First-principles data

r2SCAN+rVV10 gives the band of the bend of OH bonded to Hf (mixed with the bend of OH bonded to Hf and Si; Hf-O stretch of OH bonded to Hf; the lower in wavenumber of 2 such; one mode per cell) at the reacting site after the step Hf-O-H* + SiMe3(NMe2) → Hf-O-SiMe3* + HNMe2 (earlier: HfCl4 binds at O-H and loses Cl as HCl, then H2O replaces the grafted group's Cl with OH, releasing HCl (three times)) on Q³ α-cristobalite SiO₂(101) surface (4.9 SiOH nm⁻²) (computational cell 1.6 nm² in area) (remark: not checked against measurements; the product may have lower forms; less sure, as it couples to atoms that were held) an infrared intensity (per cell, field normal to the surface) of 12 km/mol.